Ni₈N (111) (Fm3̄m, no. 225), 4.1 Å thick layer by DFT (r2SCAN) (remark: doubtful) → magnetic moment per atom 0.40 Bohr magnetons per atom